orthorhombic SnGe5 in Pmm2, neutral V_Ge (site 7 of 7), 24-site supercell
functional: DFT-LDA
density of states within about 0.4 eV of the Fermi level: 0.271 states/eV per atom

ScOBr, sheet
functional: DFT-LDA
ionization energy: 7.43 eV

Ca2LuSbO6 in R-3
functional: HSE06 hybrid DFT
energy of formation: -2.74 eV/atom

monoclinic SnHgCu2SeTe3 in Cm, Br_Se, 1 of 4 replaced
functional: PET-MAD-S 1.6 (machine-learned potential)
substitution energy: 0.14 eV

cubic Rh3Cr(111) in Pm-3m, slab thickness = 4.3 Å
functional: PBEsol+SOC
remark: doubtful: it includes the strain energy of another functional's geometry
surface energy: 2.49 J/m2

tetragonal AlAg2BO4 in I-4
functional: r2SCAN meta-GGA
volume: 10.9 Å³/atom

trigonal In2Au in P31m, Pd_Au (site 1 of 2), 1 of 9 replaced
functional: r2SCAN meta-GGA
substitution energy: -0.62 eV

YbCeSe3 in Cmcm, (100) surface, 8.0 Å film
functional: r2SCAN meta-GGA
remark: 4f levels left out
electron affinity: 5.07 eV

monoclinic In2Ba3As4 in C2/m, Sn_In, 1 of 6 replaced
functional: DFT (PBEsol)
density of states within about 0.4 eV of the Fermi level: 0.135 states/eV per atom

rhombohedral AlZnPdBa(11-20) in R3m, slab thickness = 6.5 Å
functional: r2SCAN meta-GGA
mean distance to the nearest neighbour: 2.694 Å
distance between the film's outermost nuclei: 5.621 Å
shortest distance between two atoms: 2.421 Å

wolframite-type WMgO4, Ge_W, 1 of 8 replaced
functional: DFT (PBEsol)
remark: doubtful: two programs disagree under PBEsol
substitution energy: 6.65 eV

NbFeGe in Pnma, (100) surface, 12.5 Å film
functional: HSE03
density of states within about 0.2 eV of the Fermi level: 0.613 states/eV per atom